GGA-PBEsol gives Fe₆SbSi [P4/mmm, #123] a DOS within ~0.2 eV of EF of 0.759 states/eV per atom, an electron spin polarization in an energy window around EF of -15.65 %, a Hill shear modulus of 76.80 GPa, a Hill-averaged Young's modulus of 205.3 GPa, a c11 of 361.9 GPa and a c12 of 96.65 GPa.
MACE-MPA-0 (machine-learned potential) gives YNiCu [P-6m2, #187] a lowest q = 0 optical phonon frequency ν_opt (minus sign if imaginary) of 111.4 cm^-1.
SG4 gives ordered SrZn₀.₅Cd₁.₅AlSi [C2, #5] a DOS within ~0.2 eV of EF of 0.244 states/eV per atom.
HSE gives Ti₃Ir [Immm, #71] a calculated energy gap of 0.00 eV. In experiments on Ti3Ir (A15, Pm-3n), the band gap is 0 eV (a metal, no gap).
GGA-PBEsol predicts that Sc₂Ru₄ZnGa [P4/mmm, #123] has a ρ(300 K) of 41.5 micro-ohm cm.
TPSSh predicts that Ca2Hf3O8 [C2/m] has a calculated minimum direct energy gap of 5.412 eV.
SevenNet-0 (machine-learned potential) predicts that La₃Fe₂RuCo₆ [C2/m, #12] has a Hill shear modulus of 26.83 GPa, a Hill-averaged Young's modulus of 73.01 GPa, a highest zone-center phonon frequency of the computed cell of 253.8 cm^-1, an alloy formation enthalpy from the R-3m parent compounds LaRuCo₂ and LaFeCo₂ of -12.95 meV per atom, a VRH Poisson's ratio of 0.361 and a polycrystalline longitudinal sound velocity of 4.026 km/s.
r²SCAN predicts that Mn3Co [Pm-3m] (remark: doubtful: a missing or small moment may come from starting with too little spin, or none) has a D_calc of 9.053 g/cm³, an average nearest-neighbor distance ⟨dNN⟩ of 2.439 angstrom and an average nearest-neighbor distance at the 12-coordinate Co site of 2.439 angstrom.
optB86b-vdW predicts that NbPdSi [P63/mmc] has a mean atomic volume of 15.2 Å³ per atom.
GGA-PBEsol predicts that ScCu₄Zn [F-43m, #216] has a mean atomic volume of 13.3 Å³ per atom.
r2SCAN+SOC predicts that ordered Hf₀.₅Ti₁.₅Pd [P4mm, #99] has a formation energy per atom of -0.47 eV atom⁻¹.
r²SCAN gives AuCu₂SbS₄ [I-42m, #121] (+1% axial strain in the [001] direction) a unit-cell parameter a of 5.505 angstrom, a unit cell dimension c of 10.92 angstrom, a D_calc of 5.760 g/cm³, an average nearest-neighbor distance ⟨dNN⟩ of 2.338 angstrom, a shortest Au–neighbor distance in the first coordination shell of 2.495 angstrom and a maximum first-shell Au–neighbour separation r_max of 2.495 angstrom.
HISS predicts that InGaNBi [Pmn2₁, #31] has a calculated energy gap of 0.00 eV.
rVV10 gives GeBiSe₃ [P-31m, #162] a mean atomic volume of 28.8 Å³ per atom.
PET-MAD-S 1.6 (machine-learned potential) predicts that Ga₆Si₅ [R-3c, #167] has a bulk elastic modulus of 77 GPa.
GGA-PBEsol gives V₂Cr₃ [I4/mmm, #139] (ε_biax = +1% in the (110) plane, all other strains zero) a DOS within ~0.2 eV of EF of 0.658 states/eV per atom, an E_strained − E_unstrained of 4.023 meV per atom and an average in-plane normal stress (+ tensile, − compressive) of 5.273 GPa.